Q: What does ωB97X-D3(BJ) give for gaseous GaF(OH)2⁻ (doublet, anion of: fluorodihydroxogallium)?
A: The Hirshfeld charge on the Ga atom is 0.20 e, the Hirshfeld charge on the F atom is -0.43 e, the Hirshfeld charge on each hydroxo ligand is -0.39 e, the Hirshfeld spin population on the Ga atom is 0.76, the Hirshfeld spin population on the F atom is 0.07 and the Hirshfeld spin population on each hydroxo ligand is 0.08.

Q: What does ωB97X-D3(BJ) give for gaseous GaF3(py)⁺ (doublet, in loosely held pieces, cation of: trifluoro(pyridine)gallium)?
A: The Hirshfeld charge on the Ga atom is 0.87 e, the least positive Hirshfeld charge on one F atom is -0.27 e, the most positive Hirshfeld charge on one F atom is -0.24 e, the Hirshfeld spin population on the Ga atom is 0.00, the lowest Hirshfeld spin population on one F atom is 0.00 and the highest Hirshfeld spin population on one F atom is 0.03.